Simulation summary

Within PBEsol, MgAgAs-type LuNiSb is found to have a computed direct band gap of 1.218 eV.
As3 Ga1 In5 P3 (Cm) was studied in PBEsol, where its enthalpy of formation equals -0.20 eV per atom.
Al1 B1 N2 (P3m1) was studied in PET-MAD-S 1.6 (machine-learned potential), where its volume per atom equals 8.2 Å³ per atom.
When SnO2 (P42/mnm) is measured, the band gap is 3.6 eV (bulk). rutile SnO2 (P4_2/mnm) was studied in PBE0@PBE, where its computed direct band gap equals 3.502 eV.
Within LDA, a sheet of NiSe (P4/nmm) (3 layers) is found to have a work function Φ of 5.07 eV.
Measurements on In2O3 (Ia-3) find an electron affinity of 4.5 eV. Within HSE06@PBE, the (0001) rhombohedral In2O3 surface (slab thickness = 7.4 Å) is found to have an electron affinity χ of 4.67 eV.
C substituting for N (site 3 of 6) in Al2 Ga3 In1 N6 (P3m1) (on 1 of 18 sublattice sites) was studied in HSE06+D3(BJ) (remark: doubtful: differences from other cells or methods may come from unequal k-meshes, smearings or other settings), where its computed widest band gap in the vicinity of the Fermi level equals 1.521 eV, its net μ_spin per cell equals 0.000 μ_B and its maximum local spin moment equals 0.000 μ_B.
Within PET-MAD-S 1.6 (machine-learned potential), Au1 Pt1 Sn8 (C222) (remark: without LO-TO splitting) is found to have a highest-frequency Γ mode without LO–TO splitting of 138 cm-1.
Within r2SCAN, neutral antisite Si on the Ir sublattice in Ir2 Mg1 Si1 (Fm-3m) (32 atoms/cell) is found to have an electronic density of states near the Fermi level (within about 0.4 eV) of 0.254 states/eV per atom.
Within MACE-MPA-0+D3(BJ) (machine-learned potential), ordered GaTe0.5Se0.5 (P3m1) is found to have an elastic stiffness constant C44 of 13.95 GPa and a Hill-averaged Poisson ratio of 0.246.
Within PBEsol, the (100) rutile VO2 surface (slab thickness = 6.8 Å) is found to have an avg. NN distance r_NN of 1.824 Å, a vertical distance between the film's topmost and bottommost nuclei of 6.473 Å and a shortest nearest-neighbor distance of 1.773 Å.
Within PET-OMAD-S (machine-learned potential), ordered Ba1.5Sr0.5Bi (Immm) is found to have a polycrystalline shear modulus in the Voigt-Reuss-Hill approximation of 14.20 GPa and a VRH-averaged elastic modulus E of 35.23 GPa.
A neutral Zn-on-Te antisite in Zn2STe (R3m) (28-atom cell, from the pure elements) was studied in PBEsol, where its E_f equals 2.64 eV.
In experiments on Ag (Fm-3m), the plasma energy is 9.2 eV (Drude fit with constant interband permittivity). face-centered cubic Ag was studied in LAK, where its electronic density of states near the Fermi level (within about 0.4 eV) equals 0.285 states/eV per atom, its direction-averaged ω_p equals 9.264 eV and its ρ × λ (directional average) equals 8.636 10⁻¹⁶ Ω m².
Within PBE, the (001) surface of PtSn4 (Ccce) (6.5 Å film) is found to have an avg. NN distance r_NN of 2.681 Å, a vertical distance between the film's topmost and bottommost nuclei of 5.114 Å and a shortest nearest-neighbor distance of 2.655 Å.
Al1 Ga4 In1 Sb6 (P3m1) was studied in PBE, where its a equals 4.448 Å and its c equals 21.80 Å.
A neutral Si vacancy (site 4 of 4) in ordered Sn0.2Si0.8C (Cm) (30-atom simulation cell, with respect to the elemental phases) was studied in SevenNet-l3i5 (machine-learned potential), where its E_f equals 7.04 eV.
Within MACE-MPA-0 (machine-learned potential), ordered Mg0.75Zn0.25S (P-6m2) is found to have a volume per atom of 21.1 Å³ per atom.
As measured, BAs (F-43m) has a = 4.772 Å (zincblende). Within PBE, zinc-blende BAs is found to have an a of 4.820 Å.
B4 La1 Lu1 Rh6 (P6/mmm) was studied in SevenNet-0 (machine-learned potential), where its Debye temperature derived from elastic moduli equals 360.2 K.
Within PBE, Ga substituting for Zr in ordered Ba0.5Sr0.5Zr0.5Ti0.5O3 (F-43m) (on 1 of 4 sublattice sites) is found to have an a of 8.136 Å, a ⟨d_NN⟩ (dopant site, 6-fold coordination) of 2.064 Å and a ΔV_atom/V_atom of -1.540 %.
the (010) Ge3 Si2 Sn1 surface (Imm2) (18.2 Å film with H-terminated surfaces) was studied in HSEsol, where its valence band maximum below the vacuum level equals 4.57 eV.
A neutral W vacancy in S4 Ta1 W1 (P-6m2) (24-atom simulation cell, with respect to the elemental phases) was studied in rev-vdW-DF2, where its E_f equals 6.08 eV.
When SiO2 (amorphous) is measured, the mean surface energy is 0.26 J/m² (296 K, total surface energy, anhydrous, heat of solution). Within PBE+D3, the (001) α-cristobalite SiO2 surface (P4_12_12) (slab thickness = 8.8 Å) (remark: doubtful: it includes the strain energy of another functional's geometry) is found to have a surface energy γ of 2.04 J m⁻².
Ge1 O3 S1 Si1 (P1) was studied in PBE (remark: doubtful), where its m_h* (harmonic average over directions) equals 3.628 m_0.
Within MACE-MPA-0 (machine-learned potential), Cl substituting for S (next to 3 Zr) in S4 V1 Zr1 (P-6m2) ((0001)-oriented, in-plane biaxial strain of +1%, 1 of 16 sites doped) (remark: doubtful: it includes the strain energy of another functional's geometry) is found to have a ΔE_sub of -0.90 eV.
A sheet of Ge2SeS was studied in LAK, where its valence band maximum below the vacuum level equals 4.74 eV.
delta-Pd2Al3 was studied in TPSS, where its electronic density of states near the Fermi level (within about 0.4 eV) equals 0.247 states/eV per atom.
As measured, Co (phase not stated) has a mean surface energy of 1.95 J/m² (at melting point). Within MEAM (force field), the (001) surface of Co (Fd-3m) (4.3 Å film) is found to have a surface energy γ of 2.04 J m⁻².
Within PBEsol, a sheet of Al2PBr is found to have an enthalpy of formation of -0.49 eV per atom.
Within PBE, As1 S9 Sb2 Tl9 (P3m1) (remark: doubtful) is found to have a m_h* (harmonic average over directions) of 1.257 m_0.
Within SevenNet-0+D3(BJ) (machine-learned potential), As1 Ca4 O1 Sb1 (I4mm) is found to have a bulk modulus of 52 GPa.